DFT results

When Ba2SnSe2S2 (P21/m) (at 300 K) is calculated with r2SCAN+rVV10, the lattice thermal conductivity κL in the a direction is 0.67 W/m-K, the lattice contribution to the b-axis thermal conductivity is 0.62 W/m-K and the κ_lat (c axis) is 0.81 W/m-K.

When Cs2CaH4 (I4/mmm, no. 139) (temp. 300 K) is calculated with DFT-r2SCAN, the frequency at 50% cumulative lattice thermal conductivity for 100 nm grains is 47 cm^-1 and the frequency at 90% cumulative lattice thermal conductivity for 100 nm grains is 170 cm^-1.

We ran r2SCAN+SOC on holes in Ba2ZrTiN4 (P4mm, no. 99) (remark: The undoped crystal's own electrons and holes change the coefficient by 10 μV/K or more up to 10¹⁸ per cm³ at 900 K, and the second set's often at heavier doping and lower temperature too. Those values hang on the gap, and on giving electrons and holes the same relaxation time. r2SCAN usually makes a gap too narrow. HSE06 gives these bands a gap of 1.86 eV) and found that its thermopower at 900 K for a doping level of 1e+18 cm⁻³ is 695 μV K⁻¹, its thermopower at 900 K for a doping level of 1e+19 cm⁻³ is 561 μV K⁻¹, its thermopower at 900 K for a doping level of 1e+20 cm⁻³ is 367 μV K⁻¹ and its thermopower at 900 K for a doping level of 1e+21 cm⁻³ is 189 μV K⁻¹.

When CsGdTe4 (P4/nbm) is calculated with r2SCAN+rVV10, the rms vibrational amplitude of cesium along a single axis at T = 0 K is 0.051 Å, the rms vibrational amplitude of gadolinium along a single axis at T = 0 K is 0.037 Å and the rms vibrational amplitude of tellurium along a single axis at T = 0 K is 0.042 Å.

When FeSi4As4 (P1, no. 1) is calculated with DFT-r2SCAN (remark: signs depend on the cell's orientation), the piezoelectric coefficient e21 is -0.04 C m⁻², the piezoelectric coefficient e22 is 0.08 C m⁻², the piezoelectric coefficient e23 is 0.07 C m⁻², the piezoelectric coefficient e24 is 0.00 C m⁻², the piezoelectric coefficient e25 is 0.05 C m⁻² and the piezoelectric coefficient e26 is 0.05 C m⁻².

When BiTeI (P3m1) (at 300 K) is calculated with r2SCAN+rVV10, the median MFP of heat-carrying phonons is 22 nm, the median group velocity vg of the heat carriers is 1.2 km s⁻¹ and the median phonon lifetime (heat-carrying modes) is 16 ps.

When Mg3Nb2O8 (Cmce, no. 64) (temp. 300 K) is calculated with DFT-r2SCAN, the frequency at 50% cumulative lattice thermal conductivity for 100 nm grains is 93 cm^-1 and the frequency at 90% cumulative lattice thermal conductivity for 100 nm grains is 243 cm^-1.

We ran r2SCAN+rVV10 on RbMgAuSe2 (Cmme) and found that its rms vibrational amplitude of rubidium along a single axis at T = 0 K is 0.060 Å, its rms vibrational amplitude of magnesium along a single axis at T = 0 K is 0.064 Å, its rms vibrational amplitude of gold along a single axis at T = 0 K is 0.045 Å and its rms vibrational amplitude of selenium along a single axis at T = 0 K is 0.049 Å.

When SrSn (Cmcm) is calculated with DFT-r2SCAN, the ωp is 2.5 eV, the vF,rms is 0.50 ×10⁶ m/s, the logarithmic average phonon frequency ω_log is 10 meV, the root-mean-square phonon energy ħω_2 weighted by electron–phonon coupling is 12 meV, the product λ⟨ω²⟩ of electron-phonon coupling strength and mean-square phonon energy is 37 meV² and the energy below which phonons contribute 50% of the EPC constant λ is 11 meV.

When AlCrS3 (Cmc21, no. 36) (temp. 300 K) is calculated with r2SCAN+rVV10, the κL ∥ a (within one 100 nm grain) is 20 W/m-K, the lattice thermal conductivity κL of an individual 100 nm crystallite along the b axis is 0.74 W/m-K and the κL along c in a single 100 nm grain is 12 W/m-K.

When TiGeO4 (Cmmm, no. 65) (temp. 300 K) is calculated with DFT-r2SCAN, the frequency below which phonons contribute 50% of κL is 133 cm^-1 and the frequency below which phonons contribute 90% of κL is 328 cm^-1.

We ran r2SCAN+SOC on electrons in ordered GaSb0.25As0.75 (P-43m, no. 215) (remark: The undoped crystal's own electrons and holes change the coefficient by 10 μV/K or more up to 10¹⁸ per cm³ at 900 K, and the second set's often at heavier doping and lower temperature too. Those values hang on the gap, and on giving electrons and holes the same relaxation time. r2SCAN usually makes a gap too narrow. HSE06 gives these bands a gap of 0.69 eV) and found that its thermopower at 300 K for a doping level of 1e+18 cm⁻³ is -122 μV K⁻¹ and its thermopower at 300 K for a doping level of 1e+19 cm⁻³ is -45 μV K⁻¹.